Crystal; Symmetry; Case; Theory; Calculated band gap [eV]
tetragonal PtCuSrGe2; I-4m2; (100) surface plane, film thickness 10.7 Å; HSE06 hybrid DFT; 0.00